DFT results

Measurements on BaBiO3 (orthorhombic) find a density of 7.88 g/cm³. BaBiO3 (Pnma) was studied in GGA-PBEsol, where its volumetric mass density equals 7.70 g cm⁻³ and its ΔE vs. competing phases equals 60 meV per atom. Within r2SCAN meta-GGA, W26Cu (Im-3m) (no spin) is found to have a volumetric mass density of 18.85 g cm⁻³, an atomization energy per atom of 7.75 eV atom⁻¹ and a density of states at the Fermi energy of 0.474 per eV per atom. Within r2SCAN+U, VMnO4 (C2/c) is found to have a volumetric mass density of 3.86 g cm⁻³ and a ΔE vs. competing phases of 0 meV per atom. Within r2SCAN meta-GGA, Hf5Sc2Na2N8 (P-3m1) is found to have a volumetric mass density of 8.62 g cm⁻³, a ΔE vs. competing phases of 26 meV per atom, an atomization energy per atom of 6.51 eV atom⁻¹ and a density of states at the Fermi energy of 0.19 per eV per atom.